{"formula": "clean (010) face of orthorhombic NiSi (Pnma, shortest axis b)", "case": "Nb atom (in Cl3Nb; bonded to 3 Cl, and to 4 Si and 4 Ni of the surface) of reacted NbCl5 (split into Cl3Nb (on Ni and Si), Cl (on Si) and Cl (on Ni and Si)), surface coverage 0.89 nm⁻²", "xc": "r²SCAN+rVV10", "remark": "the thin slab distorts; the surface is metastable, as it has a lower form; other products may be lower", "height above the topmost non-hydrogen atom of the adsorbate-free surface [Å]": 0.9}
{"formula": "bare Pd(111)", "case": "O atom (in C5MoO5; bonded to C; O-C 1.16 Å; one of 3 alike) of reacted Mo(CO)6 (split into C5MoO5 (on Pd) and CO (on Pd)), coverage 0.95 per nm²", "xc": "r²SCAN+rVV10", "remark": "other products may be lower", "height above the topmost non-hydrogen atom of the adsorbate-free surface [Å]": 2.9}
{"formula": "0.25 ML O(fcc)/Ir(111)-(2×2)", "case": "Cl atom (bonded to Mo, and to Ir of the surface; Cl-Mo 2.54 Å, Cl-surface Ir 2.41 Å) of intact adsorbed MoOCl4, surface coverage 0.98 nm⁻²", "xc": "r²SCAN+rVV10", "remark": "at best metastable, as a reacted form is lower", "height above the topmost non-hydrogen atom of the adsorbate-free surface [Å]": 1.1}
{"formula": "OH/H-terminated Si0.5Ge0.5(100) (OH on Si and H on Ge of each dimer, alternating sides along the row)", "case": "F atom (bonded to Si of the surface; F-surface Si 1.61 Å; one of 2 alike) of reacted ClF3 (split into Cl (on Si) and 3 × F (on Si)), surface coverage 0.82 nm⁻²", "xc": "r²SCAN+rVV10", "remark": "one random arrangement of the alloy; other products may be lower", "height above the topmost non-hydrogen atom of the adsorbate-free surface [Å]": -1.4}